Relaxed structures from a DFT study of these cases:
- an N vacancy with added 2 H near the interface of Si3N4 on Si(001)
- an N vacancy near the interface of Si3N4 on Si(001)

They can include metastable forms and reference structures, such as a clean host or a free molecule. Learned potentials proposed many of the starting structures, and made any amorphous part.

A periodic cell (H20N71Si163, net moment 1 μB), relaxed in r2SCAN:
254
Lattice="11.5491 0 0 0 11.5491 0 0.5542 0.4135 28.1478" pbc="T T T"
N 6.868 3.518 0.018
N 11.413 5.034 0.072
Si 6.594 8.929 0.073
N 6.574 10.617 0.119
H 0.151 5.976 0.309
N 4.056 3.901 0.438
N 4.166 0.189 0.547
Si 9.727 0.454 0.812
Si 9.946 4.551 0.985
Si 9.748 8.458 0.986
Si 2.492 3.46 1.139
Si 5.651 3.782 1.213
Si 2.557 11.514 1.232
Si 2.825 7.725 1.319
Si 5.651 11.399 1.408
Si 5.218 7.817 1.549
Si 9.979 2.367 2.225
Si 2.14 5.665 2.339
Si 9.786 6.383 2.379
Si 5.892 5.793 2.51
Si 9.642 10.202 2.486
Si 5.995 1.904 2.576
Si 2.165 9.634 2.568
Si 2.274 1.803 2.695
Si 5.72 9.667 2.928
Si 8.038 2.159 3.723
Si 0.198 6.05 3.703
Si 0.21 2.143 3.791
Si 7.88 6.045 3.769
Si 0.107 9.881 3.771
Si 3.971 5.769 3.889
Si 7.828 9.846 3.949
Si 4.146 1.929 4.052
Si 3.839 9.729 4.215
Si 0.187 4.105 5.114
Si 7.929 4.076 5.118
Si 0.169 7.922 5.146
Si 0.166 0.221 5.199
Si 7.891 0.268 5.225
Si 7.851 7.884 5.241
Si 4.042 3.925 5.304
Si 3.943 7.697 5.322
Si 4 0.118 5.488
Si 9.828 4.059 6.517
Si 9.805 0.179 6.6
Si 2.06 4.03 6.572
Si 6.015 4.034 6.561
Si 2.016 7.843 6.622
Si 5.925 7.838 6.6
Si 9.806 7.858 6.553
Si 2.01 0.198 6.692
Si 6.005 0.186 6.681
Si 9.804 2.15 7.912
Si 9.802 5.95 7.936
Si 9.792 9.77 7.947
Si 5.966 2.148 7.976
Si 2.033 2.15 7.987
Si 2.043 5.931 7.97
Si 5.955 5.933 7.961
Si 2.055 9.765 7.979
Si 5.957 9.758 7.972
Si 4 2.155 9.297
Si 7.899 2.155 9.309
Si 11.675 2.152 9.347
Si 11.694 5.939 9.345
Si 3.997 5.958 9.295
Si 7.874 5.953 9.312
Si 7.868 9.742 9.335
Si 4.004 9.774 9.311
Si 11.698 9.748 9.352
Si 3.999 0.188 10.599
Si 7.871 0.189 10.595
Si 11.697 0.179 10.626
Si 3.983 4.068 10.687
Si 7.862 4.068 10.712
Si 11.695 4.062 10.744
Si 3.994 7.849 10.708
Si 7.848 7.825 10.741
Si 11.698 7.827 10.756
Si 5.934 0.228 11.918
Si 2.081 0.215 11.959
Si 5.902 4.089 12.043
Si 9.774 11.677 11.958
Si 2.088 4.085 12.095
Si 9.773 4.075 12.09
Si 2.092 7.84 12.124
Si 5.898 7.833 12.106
Si 9.763 7.794 12.117
Si 5.859 2.13 13.311
Si 9.774 2.059 13.261
Si 2.051 9.868 13.329
Si 5.958 9.879 13.277
Si 2.112 2.113 13.359
Si 9.757 9.777 13.359
Si 2.107 5.937 13.598
Si 5.855 5.914 13.561
Si 9.768 5.921 13.594
Si 7.828 2.005 14.532
Si 11.685 2.036 14.598
Si 4.027 10.044 14.568
Si 7.828 9.763 14.701
Si 11.679 9.796 14.704
Si 3.999 2.21 14.787
Si 7.775 5.839 14.934
Si 11.727 5.932 14.987
Si 3.993 5.938 15.112
Si 4.095 8.234 15.956
Si 7.788 11.74 15.978
Si 11.602 11.734 16.02
Si 3.983 0.307 16.126
Si 7.824 3.717 16.079
Si 11.654 3.802 16.107
Si 7.741 7.874 16.146
Si 11.814 7.994 16.228
Si 3.961 3.82 16.565
H 9.57 9.79 17.196
Si 9.649 0.671 17.305
Si 9.738 3.137 17.307
Si 9.72 8.295 17.292
Si 1.962 0.269 17.375
Si 5.877 8.561 17.446
Si 2.324 8.734 17.358
Si 5.955 11.735 17.459
Si 6.128 3.184 17.646
Si 1.766 3.329 17.707
N 5.994 10.147 18.207
N 2.109 10.29 18.253
N 1.605 1.658 18.481
N 2.732 7.526 18.549
N 6.154 1.554 18.608
H 6.324 6.67 18.733
N 6.65 4.424 18.843
N 5.651 7.434 18.753
N 9.725 3.96 18.922
N 1.272 4.542 18.928
H 11.552 7.272 18.936
H 6.702 10.087 18.944
N 3.935 5.231 19.326
Si 4.149 6.936 19.377
N 11.168 9.86 19.434
Si 9.948 11.103 19.394
Si 1.336 7.422 19.55
Si 9.885 8.649 19.597
Si 8.139 4.107 19.693
Si 11.281 4.231 19.749
Si 1.273 10.169 19.782
Si 5.289 4.381 19.948
Si 0.766 1.371 20.029
H 4.781 3.007 19.991
Si 2.423 4.966 20.194
N 8.803 9.984 20.153
N 10.672 0.81 20.257
Si 6.355 1.549 20.398
H 10.057 1.598 20.428
N 0.453 2.909 20.644
N 1.678 8.792 20.593
N 7.546 2.749 20.704
N 1.702 6.381 20.806
H 7.614 11.166 20.763
N 1.615 11.553 20.805
H 4.352 11.042 20.866
N 9.399 7.701 20.993
N 8.346 5.078 21.13
H 6.213 8.451 21.119
N 4.158 7.185 21.176
N 6.769 11.588 21.156
N 10.934 5.048 21.263
N 5.683 4.935 21.536
Si 2.578 7.717 21.535
H 6.557 5.459 21.56
Si 8.449 9.079 21.627
N 3.065 4.403 21.717
Si 9.616 6.117 21.703
N 6.717 8.958 21.848
N 4.338 11.087 21.892
Si 11.195 3.472 22.023
Si 8.22 3.615 22.035
Si 4.759 1.531 22.2
Si 4.29 5.678 22.15
Si 2.597 11.582 22.249
N 3.049 1.692 22.296
N 9.713 2.766 22.335
Si 6.021 10.475 22.288
H 11.625 8.776 22.515
Si 2.451 3.211 22.787
H 11.046 11.557 22.788
N 11.366 7.977 23.082
N 2.465 8.12 23.114
N 0.782 3.108 23.203
N 9.034 9.5 23.244
N 9.349 6.389 23.443
N 7.972 3.803 23.746
N 5.388 1.837 23.804
N 2.155 10.856 23.79
N 10.927 11.516 23.8
N 8.259 0.93 23.872
Si 9.107 2.412 23.897
N 4.27 5.924 23.862
Si 1.171 7.453 23.949
Si 9.88 8.054 23.868
N 6.245 10.74 23.996
N 1.422 5.808 24.074
H 4.509 7.937 24.145
Si 9.268 11.057 24.186
N 3.1 3.533 24.317
Si 2.734 9.259 24.339
Si 6.644 0.822 24.476
H 0.649 5.288 24.483
Si 8.424 5.319 24.505
N 4.386 8.829 24.616
Si 2.878 5.204 24.731
Si 11.993 2.764 24.825
Si 0.822 11.549 24.774
N 7.074 6.292 24.874
N 10.291 2.529 25.047
Si 4.454 2.75 25.029
Si 5.531 5.613 24.986
N 1.48 8.452 25.346
Si 5.655 9.726 25.278
N 1.312 1.501 25.505
N 10.154 8.376 25.582
N 5.257 4.095 25.728
N 11.964 4.101 25.884
N 8.845 10.812 25.86
N 9.137 4.88 26.028
N 11.925 10.715 26.142
N 6.603 0.993 26.195
N 3.93 1.718 26.299
Si 10.33 3.721 26.253
N 7.019 8.81 26.275
Si 11.714 9.037 26.282
Si 6.792 7.049 26.441
Si 8.859 9.201 26.371
N 4.776 10.571 26.446
N 2.849 5.316 26.464
N 5.219 6.474 26.538
Si 2.314 1.72 26.937
H 4.091 10.01 26.939
Si 5.046 0.616 26.985
Si 4.474 5.015 27.044
Si 8.031 11.917 27.045
Si 1.435 4.58 27.147
H 10.304 3.228 27.625
Si 8.603 5.068 27.7
N 7.807 6.567 27.69
Si 12.013 11.083 27.832
N 9.06 1.321 27.892
N 2.068 3.182 27.92
H 3.007 8.325 28.032
N 11.632 9.255 28.034
N 2.051 11.886 27.98
H 7.764 2.964 28.116
H 8.396 7.298 28.08
N 8.871 8.981 28.074

A periodic cell (H20N71Si163, charge +3), relaxed in r2SCAN:
254
Lattice="11.5491 0 0 0 11.5491 0 0.5542 0.4135 28.1478" pbc="T T T"
N 6.847 3.529 0.025
N 11.382 5.043 0.074
Si 6.586 8.946 0.124
N 6.569 10.63 0.164
H 0.107 5.994 0.293
N 4.03 3.964 0.482
N 4.159 0.19 0.605
Si 9.735 0.449 0.843
Si 9.923 4.552 0.993
Si 9.732 8.449 1
Si 2.47 3.483 1.172
Si 5.639 3.803 1.231
Si 2.806 7.732 1.337
Si 2.544 11.516 1.277
Si 5.648 11.411 1.461
Si 5.201 7.819 1.574
Si 9.976 2.37 2.239
Si 2.115 5.674 2.359
Si 9.765 6.379 2.392
Si 5.886 5.8 2.532
Si 9.633 10.193 2.503
Si 5.991 1.923 2.596
Si 2.156 9.633 2.599
Si 2.267 1.815 2.72
Si 5.717 9.665 2.96
Si 8.037 2.163 3.736
Si 0.178 6.054 3.717
Si 0.203 2.151 3.808
Si 7.871 6.047 3.789
Si 0.096 9.88 3.788
Si 3.959 5.767 3.899
Si 7.826 9.843 3.972
Si 4.144 1.931 4.071
Si 3.833 9.727 4.24
Si 0.179 4.109 5.125
Si 7.927 4.076 5.128
Si 0.16 0.224 5.206
Si 7.89 0.271 5.233
Si 0.158 7.923 5.155
Si 4.04 3.926 5.314
Si 3.941 7.691 5.331
Si 7.85 7.882 5.255
Si 4 0.12 5.503
Si 9.824 4.057 6.526
Si 9.803 0.178 6.607
Si 2.057 4.03 6.572
Si 6.016 4.03 6.566
Si 2.012 7.84 6.621
Si 5.924 7.834 6.605
Si 9.803 7.856 6.563
Si 2.007 0.2 6.695
Si 6.008 0.184 6.689
Si 9.804 2.147 7.919
Si 9.804 5.947 7.941
Si 5.97 2.145 7.981
Si 2.03 2.152 7.989
Si 2.045 5.928 7.966
Si 5.961 5.929 7.962
Si 2.059 9.763 7.974
Si 5.964 9.753 7.973
Si 9.798 9.767 7.953
Si 7.901 2.147 9.315
Si 11.677 2.147 9.348
Si 4 2.152 9.291
Si 7.879 5.946 9.312
Si 11.7 5.929 9.339
Si 4.002 5.954 9.283
Si 7.875 9.736 9.335
Si 11.708 9.742 9.347
Si 4.011 9.772 9.3
Si 4.006 0.182 10.586
Si 7.881 0.179 10.594
Si 11.711 0.169 10.617
Si 3.988 4.067 10.671
Si 7.869 4.063 10.709
Si 11.695 4.057 10.737
Si 4.006 7.845 10.689
Si 7.863 7.818 10.733
Si 11.719 7.817 10.74
Si 2.096 0.198 11.949
Si 5.939 0.218 11.909
Si 9.792 11.666 11.948
Si 5.904 4.081 12.031
Si 2.094 4.079 12.073
Si 9.778 4.065 12.091
Si 2.112 7.831 12.11
Si 5.908 7.828 12.087
Si 9.788 7.782 12.096
Si 9.79 2.043 13.254
Si 2.123 2.107 13.325
Si 5.864 2.121 13.294
Si 9.798 9.757 13.336
Si 2.08 9.851 13.325
Si 5.962 9.867 13.265
Si 5.864 5.912 13.54
Si 2.122 5.925 13.574
Si 9.789 5.921 13.582
Si 7.834 1.998 14.509
Si 11.713 2.024 14.574
Si 7.859 9.736 14.646
Si 4.048 10.013 14.579
Si 11.708 9.773 14.696
Si 3.998 2.199 14.755
Si 7.791 5.854 14.898
Si 11.752 5.917 14.965
Si 4.003 5.923 15.079
Si 7.841 11.696 15.918
Si 7.884 3.74 16.028
Si 4.101 8.192 15.969
Si 11.66 11.721 15.994
Si 3.989 0.304 16.102
Si 11.705 3.791 16.08
Si 7.763 7.879 16.127
Si 11.847 7.965 16.22
Si 3.964 3.819 16.519
Si 9.693 0.692 17.231
H 9.627 9.792 17.19
Si 9.789 3.159 17.27
Si 9.746 8.291 17.253
Si 5.999 11.717 17.346
Si 5.906 8.531 17.433
Si 2.334 8.673 17.387
Si 1.988 11.788 17.398
Si 6.163 3.264 17.546
Si 1.796 3.315 17.705
N 6.034 10.161 18.193
N 2.091 10.244 18.278
N 1.641 1.645 18.489
N 6.228 1.57 18.463
N 2.748 7.434 18.556
N 5.62 7.49 18.802
N 9.789 3.984 18.89
N 6.681 4.384 18.859
N 1.319 4.532 18.928
H 5.303 10.142 18.906
H 11.548 7.223 18.989
H 6.453 7.107 19.238
Si 9.995 11.172 19.304
N 3.991 5.113 19.371
Si 4.159 6.858 19.399
N 11.116 9.87 19.538
Si 1.358 7.34 19.573
Si 9.866 8.639 19.552
H 7.803 10.13 19.551
Si 8.225 4.135 19.652
Si 11.326 4.247 19.755
Si 1.257 10.134 19.817
Si 0.794 1.374 20.035
Si 5.386 4.375 20.001
N 8.711 10.079 20.036
N 10.679 0.86 20.21
Si 6.454 1.691 20.151
Si 2.454 4.883 20.236
H 10.073 1.661 20.337
H 5.073 2.839 20.255
N 7.682 2.723 20.64
N 1.68 8.731 20.584
N 0.498 2.924 20.651
N 1.761 6.318 20.835
N 1.597 11.539 20.819
H 4.021 10.295 20.868
N 9.298 7.781 20.977
H 6.156 8.73 20.994
N 8.375 5.093 21.094
N 4.19 7.109 21.194
N 10.945 5.065 21.27
N 5.906 0.713 21.476
N 5.732 4.889 21.596
Si 2.613 7.693 21.557
N 3.117 4.297 21.744
H 6.599 5.423 21.651
Si 9.62 6.164 21.708
Si 8.4 9.184 21.651
N 6.665 9.308 21.665
N 4.02 10.421 21.882
Si 11.243 3.475 22.041
Si 8.294 3.628 22.013
Si 4.302 5.622 22.191
Si 2.624 11.438 22.236
N 3.197 1.573 22.35
N 9.757 2.766 22.335
Si 5.704 10.557 22.335
Si 4.859 1.593 22.497
H 11.619 8.78 22.533
Si 2.501 3.122 22.845
H 11.051 11.559 22.817
N 11.327 7.953 23.045
N 2.441 8.075 23.131
N 0.824 3.021 23.208
N 9.003 9.543 23.232
N 9.3 6.423 23.429
N 7.992 3.82 23.707
N 2.121 10.837 23.813
N 10.92 11.517 23.827
N 8.243 0.941 23.865
Si 9.115 2.421 23.894
N 4.251 5.9 23.884
Si 1.13 7.418 23.942
Si 9.856 8.073 23.868
N 5.482 2.023 23.963
N 6.073 10.84 24.006
N 1.387 5.769 24.061
H 4.48 7.924 24.21
Si 9.269 11.088 24.218
Si 2.693 9.234 24.346
N 3.11 3.516 24.369
H 0.633 5.261 24.524
Si 8.398 5.335 24.509
Si 6.667 0.856 24.554
N 4.348 8.829 24.651
Si 11.996 2.741 24.85
Si 2.845 5.199 24.753
Si 0.821 11.541 24.808
N 7.046 6.305 24.884
N 10.289 2.528 25.048
Si 5.501 5.648 25.037
Si 4.452 2.818 25.183
N 1.422 8.425 25.333
Si 5.591 9.748 25.322
N 1.315 1.49 25.541
N 10.113 8.404 25.568
N 5.242 4.161 25.831
N 11.959 4.094 25.888
N 8.817 10.834 25.87
N 9.119 4.881 26.017
N 11.916 10.706 26.169
N 6.598 0.991 26.255
Si 10.318 3.729 26.255
N 6.996 8.845 26.262
Si 11.687 9.031 26.296
N 3.927 1.724 26.368
Si 8.823 9.219 26.381
N 2.816 5.348 26.48
Si 6.773 7.09 26.453
N 4.736 10.579 26.505
N 5.185 6.551 26.554
Si 2.296 1.718 26.99
H 4.067 10.016 27.018
Si 5.037 0.613 27.054
Si 4.437 5.106 27.106
Si 8.033 11.924 27.1
Si 1.413 4.587 27.168
H 10.28 3.23 27.623
Si 8.582 5.075 27.7
N 7.798 6.581 27.68
N 9.077 1.327 27.918
N 2.054 3.196 27.944
Si 12.007 11.068 27.862
H 2.997 8.335 28.048
N 11.615 9.235 28.046
N 2.042 11.88 28.019
H 7.748 2.978 28.14
H 8.374 7.303 28.102
N 8.854 8.994 28.08

A periodic cell (H20N71Si163, charge +1), relaxed in r2SCAN:
254
Lattice="11.5491 0 0 0 11.5491 0 0.5542 0.4135 28.1478" pbc="T T T"
N 6.87 3.534 0.028
N 11.416 5.027 0.075
Si 6.587 8.957 0.059
N 6.577 10.646 0.122
H 0.129 5.986 0.271
N 4.052 3.941 0.458
N 4.176 0.227 0.566
Si 9.738 0.463 0.804
Si 9.946 4.553 0.984
Si 9.745 8.47 0.974
Si 2.493 3.471 1.144
Si 5.652 3.805 1.218
Si 2.566 11.527 1.238
Si 2.822 7.734 1.322
Si 5.662 11.424 1.416
Si 5.218 7.838 1.544
Si 9.98 2.371 2.226
Si 2.134 5.673 2.341
Si 9.783 6.39 2.374
Si 5.893 5.814 2.511
Si 9.642 10.209 2.482
Si 6 1.926 2.583
Si 2.171 9.645 2.573
Si 2.275 1.814 2.702
Si 5.723 9.683 2.929
Si 8.042 2.168 3.729
Si 0.192 6.06 3.703
Si 0.21 2.152 3.794
Si 7.881 6.056 3.77
Si 0.107 9.89 3.769
Si 3.97 5.778 3.887
Si 7.831 9.854 3.95
Si 4.149 1.936 4.057
Si 3.843 9.739 4.219
Si 0.182 4.114 5.113
Si 7.929 4.086 5.118
Si 0.165 7.932 5.142
Si 0.164 0.228 5.198
Si 7.891 0.275 5.226
Si 7.851 7.892 5.239
Si 4.044 3.933 5.301
Si 3.945 7.705 5.319
Si 4 0.127 5.494
Si 9.824 4.065 6.519
Si 9.804 0.184 6.601
Si 2.059 4.037 6.565
Si 6.016 4.037 6.56
Si 5.926 7.843 6.597
Si 2.016 7.851 6.615
Si 9.804 7.865 6.553
Si 2.008 0.206 6.692
Si 6.007 0.19 6.684
Si 9.799 2.155 7.917
Si 9.8 5.956 7.937
Si 2.027 2.159 7.987
Si 5.965 2.152 7.978
Si 2.041 5.936 7.961
Si 5.956 5.937 7.957
Si 2.055 9.771 7.977
Si 5.959 9.759 7.973
Si 9.793 9.773 7.951
Si 3.995 2.159 9.294
Si 7.894 2.154 9.317
Si 11.671 2.156 9.348
Si 11.695 5.937 9.338
Si 3.995 5.961 9.285
Si 7.871 5.952 9.313
Si 7.869 9.743 9.339
Si 4.005 9.779 9.307
Si 11.7 9.75 9.352
Si 3.997 0.19 10.595
Si 7.869 0.186 10.601
Si 11.697 0.181 10.624
Si 3.977 4.074 10.679
Si 7.854 4.07 10.715
Si 11.683 4.065 10.742
Si 3.996 7.849 10.698
Si 7.851 7.823 10.739
Si 11.71 7.823 10.746
Si 5.927 0.228 11.923
Si 2.081 0.208 11.957
Si 5.888 4.087 12.047
Si 9.776 11.679 11.961
Si 2.08 4.083 12.084
Si 9.762 4.071 12.097
Si 2.101 7.836 12.122
Si 5.895 7.833 12.101
Si 9.776 7.784 12.103
Si 2.1 2.112 13.343
Si 5.843 2.128 13.318
Si 9.758 2.057 13.274
Si 9.786 9.762 13.34
Si 2.067 9.861 13.334
Si 5.949 9.874 13.279
Si 2.107 5.927 13.59
Si 5.847 5.918 13.561
Si 9.766 5.924 13.595
Si 7.806 2.019 14.546
Si 11.684 2.027 14.589
Si 4.032 10.032 14.596
Si 7.851 9.749 14.655
Si 11.693 9.781 14.704
Si 3.971 2.2 14.78
Si 7.772 5.852 14.925
Si 11.73 5.912 14.978
Si 3.982 5.918 15.107
Si 7.826 11.702 15.934
Si 4.075 8.204 15.972
Si 11.611 11.724 16.008
Si 3.973 0.311 16.142
Si 7.826 3.751 16.087
Si 11.666 3.788 16.103
Si 7.758 7.893 16.132
Si 11.823 7.966 16.225
Si 3.967 3.799 16.565
H 9.617 9.796 17.189
Si 9.662 0.669 17.286
Si 9.746 3.152 17.297
Si 9.737 8.299 17.285
Si 5.885 8.536 17.43
Si 2.308 8.678 17.4
Si 1.936 11.779 17.406
Si 6.001 11.751 17.39
Si 6.147 3.196 17.659
Si 1.77 3.305 17.715
N 6.006 10.156 18.187
N 1.995 10.234 18.281
N 1.581 1.635 18.486
N 6.272 1.584 18.492
N 2.748 7.418 18.546
N 5.614 7.429 18.745
N 9.76 3.99 18.909
N 6.633 4.355 18.933
N 1.307 4.534 18.929
H 11.548 7.194 18.934
H 5.332 10.142 18.953
H 6.445 6.963 19.094
N 4.006 5.061 19.42
Si 4.162 6.812 19.381
Si 1.338 7.326 19.544
Si 9.653 11.314 19.476
Si 9.841 8.668 19.586
H 7.682 9.974 19.591
N 10.973 9.98 19.618
Si 8.19 4.113 19.712
Si 11.308 4.243 19.756
Si 1.127 10.155 19.83
Si 0.738 1.363 20.047
Si 7.237 1.173 20.071
Si 5.385 4.285 20.137
N 8.598 9.917 20.055
Si 2.446 4.881 20.247
N 10.614 0.915 20.271
N 1.603 8.731 20.548
H 10.085 1.713 20.595
H 5.003 2.824 20.708
N 7.645 2.758 20.709
N 0.506 2.93 20.651
N 1.753 6.329 20.818
N 1.565 11.545 20.824
H 4.012 10.223 20.858
N 9.314 7.737 21.004
N 8.379 5.101 21.133
N 4.171 7.145 21.165
H 6.036 8.531 21.237
N 10.962 5.066 21.277
N 6.062 0.587 21.449
Si 2.586 7.726 21.514
N 5.746 4.981 21.661
H 6.598 5.537 21.665
Si 9.634 6.147 21.719
Si 8.334 9.085 21.673
N 3.105 4.351 21.772
N 6.61 9.193 21.763
N 4.021 10.412 21.86
Si 11.271 3.488 22.046
Si 8.296 3.627 22.035
Si 5.001 1.71 22.193
Si 4.29 5.678 22.195
Si 2.675 11.482 22.191
N 3.277 1.597 22.256
Si 5.724 10.586 22.294
N 9.787 2.794 22.368
H 11.613 8.761 22.481
Si 2.548 3.099 22.807
H 11.061 11.545 22.791
N 11.342 7.963 23.045
N 2.448 8.099 23.098
N 0.862 3.006 23.194
N 8.995 9.517 23.232
N 9.336 6.409 23.451
N 8.016 3.812 23.742
N 8.265 0.938 23.848
N 5.503 2.039 23.806
N 2.148 10.87 23.786
N 10.928 11.504 23.802
Si 9.137 2.416 23.905
N 4.249 5.939 23.895
Si 1.151 7.437 23.925
Si 9.871 8.069 23.858
N 6.081 10.836 23.998
N 1.399 5.79 24.065
H 4.472 7.927 24.218
Si 9.269 11.075 24.184
N 3.127 3.517 24.342
Si 2.71 9.266 24.302
Si 6.648 0.873 24.46
H 0.633 5.284 24.506
Si 8.425 5.326 24.514
Si 2.857 5.195 24.732
N 4.345 8.832 24.662
Si 12.023 2.744 24.829
Si 0.837 11.544 24.768
N 7.071 6.304 24.884
Si 5.521 5.648 25.013
N 10.316 2.514 25.061
Si 4.5 2.802 25.07
N 1.446 8.45 25.312
Si 5.596 9.766 25.288
N 1.332 1.49 25.521
N 10.137 8.402 25.565
N 5.268 4.144 25.781
N 11.982 4.094 25.875
N 8.838 10.835 25.851
N 9.148 4.878 26.032
N 11.929 10.721 26.142
N 6.61 1.012 26.188
N 3.959 1.727 26.296
Si 10.348 3.72 26.253
N 7.012 8.842 26.272
Si 11.707 9.044 26.268
Si 6.793 7.081 26.447
Si 8.848 9.224 26.363
N 2.841 5.332 26.466
N 4.773 10.58 26.508
N 5.213 6.525 26.557
Si 2.337 1.719 26.936
Si 5.065 0.631 27.001
H 4.08 10.031 27
Si 8.036 11.94 27.04
Si 1.441 4.577 27.148
Si 4.465 5.067 27.068
H 10.336 3.248 27.634
Si 8.606 5.08 27.698
N 7.817 6.584 27.686
Si 12.026 11.086 27.826
N 9.072 1.337 27.888
N 2.084 3.184 27.922
H 3.001 8.332 28.036
N 11.631 9.256 28.027
N 2.067 11.888 27.985
H 7.764 2.98 28.127
H 8.4 7.312 28.087
N 8.866 9.005 28.067
